Calculated properties

r²SCAN on r²SCAN+rVV10 geometries predicts that a surface Ga atom (bonded to 3 N, and to F of the adsorbate; 0.1 Å below the adsorbate-free surface's top heavy atom) beside intact adsorbed MoF6 on GaN(10-10) (clean surface) (coverage 1.01 per nm²) has a ground-state Bader charge of Ga of 1.68 e and a Bader charge on core-ionised Ga, counting the hole's positive charge of 2.01 e.